First-principles data

DFT-r2SCAN run on amorphous Ti0.3333O0.6667, titanium-site rhodium, mean value for the sites sampled (remark: the same calculation in HSE06 failed its lab check; a learned potential made the glass) finished: (+/0) CTL above the VBM = 0.96 eV, (0/−) CTL above the VBM = 1.42 eV, (−/2−) CTL above the VBM = 2.45 eV, (2−/3−) CTL above the VBM = 2.62 eV, (−/3−) CTL above the VBM = 2.53 eV
r2SCAN+rVV10 run on amorphous Al0.42Ba0.34B0.24OxNy (N/(N+O) = 0.11) (remark: a learned potential made the glass) finished: constant-volume specific heat (harmonic approximation, 100 K) = 0.219 kJ/(kg K), constant-volume specific heat (harmonic approximation, 150 K) = 0.304 kJ/(kg K), constant-volume specific heat (harmonic approximation, 200 K) = 0.373 kJ/(kg K), constant-volume specific heat (harmonic approximation, 250 K) = 0.429 kJ/(kg K), constant-volume specific heat (harmonic approximation, 300 K) = 0.474 kJ/(kg K), constant-volume specific heat (harmonic approximation, 400 K) = 0.539 kJ/(kg K)
r2SCAN+rVV10 run on amorphous Zr83Hf10Al7 oxide (remark: a learned potential made the glass) finished: constant-volume specific heat (harmonic approximation, 500 K) = 0.520 kJ/(kg K), constant-volume specific heat (harmonic approximation, 600 K) = 0.537 kJ/(kg K)
DFT-r2SCAN run on amorphous Ca0.7Mg0.2La0.1 (remark: a learned potential made the glass; this method failed its lab check) finished: total thermal conductivity k (600 K) = 13.6 W/(m·K)
r2SCAN+D3 run on amorphous Ge39Si13Se48 (remark: a learned potential made the glass) finished: per-atom formation energy = -0.145 eV per atom
r2SCAN+rVV10 run on amorphous La0.3Zr0.29Al0.24Hf0.17O1.73 (remark: a learned potential made the glass) finished: ρ = 5.976 g/cm3, E-modulus = 125.056 GPa, average cation CN = 6.126, mean nearest-neighbour bond distance = 2.203 Å, energy of formation ΔE_f = -3.625 eV per atom
r2SCAN+rVV10 run on amorphous As36S33Se31 (remark: a learned potential made the glass) finished: constant-volume specific heat (harmonic approximation, 100 K) = 0.252 kJ/(kg K), constant-volume specific heat (harmonic approximation, 150 K) = 0.310 kJ/(kg K), constant-volume specific heat (harmonic approximation, 200 K) = 0.342 kJ/(kg K), constant-volume specific heat (harmonic approximation, 250 K) = 0.361 kJ/(kg K), constant-volume specific heat (harmonic approximation, 300 K) = 0.372 kJ/(kg K), constant-volume specific heat (harmonic approximation, 400 K) = 0.385 kJ/(kg K)
r2SCAN+rVV10 run on amorphous As15Sb38Se47 (remark: a learned potential made the glass) finished: ρ = 5.251 g/cm3, E-modulus = 20.751 GPa, mean coordination number = 2.630, mean nearest-neighbour bond distance = 2.640 Å, energy of formation ΔE_f = -0.105 eV per atom
DFT-r2SCAN run on amorphous B10W77Zr13 (remark: a learned potential made the glass; this method failed its lab check) finished: total thermal conductivity k (600 K) = 10.2 W/(m·K)
r2SCAN+rVV10 run on amorphous Zr0.58Hf0.42OxNy (N/(N+O) = 0.3) (remark: a learned potential made the glass) finished: Cahill minimum lattice thermal conductivity at room temperature = 1.0 W/(m·K), Cahill-Pohl lower limit to the thermal conductivity at high T = 1.1 W/(m·K), longitudinal sound velocity v_l = 5.43 km s⁻¹, transverse speed of sound = 2.84 km s⁻¹
r2SCAN with HSE06's shift run on amorphous Sn77Si23 oxide (remark: a learned potential made the glass) finished: computed optical band gap (Tauc) = 2.694 eV, real part of the refractive index at 633 nm = 1.933
r2SCAN+rVV10 run on amorphous Sn0.71Ga0.21In0.08O1.855 (remark: a learned potential made the glass) finished: electronic contribution to the dielectric constant = 4.23, static permittivity ε_s = 14.4